DFT results

rSCAN gives SiSSe in I212121 a ΔHf of -0.62 eV per atom.
r²SCAN gives Ru2O5 in #12 a Debye temperature from elastic constants of 456.7 K.
PBEsol gives Ba3SrMg2S6 in Cm an atomic volume of 26.4 Å3/atom.
r2SCAN+SOC predicts that Ta2ZrMoP4 in P3m1 has a ΔHf of -1.00 eV per atom.
optB88-vdW gives ZnZrF6 in #148 (remark: doubtful: it relaxed to a cell whose proportions differ from the given one's by over 8%) an atomic volume of 13.7 Å3/atom.
PBEsol gives Ta2NbWGe2Si6 in #107 a transverse sound velocity vt of the polycrystalline aggregate of 4.170 km/s and a Debye temperature from elastic constants of 560.4 K.
EV93 gives Ba3ZnO4 in #167 a direction-averaged hole mass mh (harmonic mean) of 1.136 mₑ.
r²SCAN gives Al6PAs2Sb3 in #156 ((0001) in-plane biaxial strain of -0.75%) a lattice strain perpendicular to the (0001) planes of 0.329 %.
HSE06 gives GePb4C in #8 a mean density of states in a window of roughly ±0.2 eV centred on EF of 0.250 states/eV per atom.
optB88-vdW predicts that BaSWO6 in #143 has an atomic volume of 15.6 Å3/atom.
r²SCAN gives RbTaO3 in #221 a computed minimum direct band gap of 2.991 eV.
PBEsol gives ordered TiSi0.5Ge0.5 in #47 an atomic volume of 14.9 Å3/atom.
LDA predicts that L12 TiPt3 in #221 has a mean density of states in a window of roughly ±0.2 eV centred on EF of 0.431 states/eV per atom and an average Fermi velocity of 2.617 10⁵ m/s.
r2SCAN+D3(BJ)-ATM predicts that CdZrO3 in #62 has a lowest zone-center optical phonon frequency (negative if imaginary) of -25.47 cm^-1, a mean clamped-ion dielectric constant of 4.877 and a directionally averaged long-wavelength refractive index of 2.208.
HSE06 gives Ga2AlAs3 in P3m1 (at 4 GPa) a computed band-gap energy of 1.98 eV.
BEEF-vdW predicts that Nb2MoZn in #123 (ε_[110] = -1.5%, uniaxial) has a mean density of states in a window of roughly ±0.2 eV centred on EF of 0.510 states/eV per atom, a strain energy of 2.401 meV atom⁻¹ and a uniaxial tensile stress (negative in compression) of -3.039 GPa.